Simulation summary

HSE06 hybrid DFT gives CdNdAsO (P4/nmm) (remark: 4f levels left out) a calculated Eg (direct) of 1.68 eV and a calculated electronic band gap Eg with SOC included of 1.58 eV.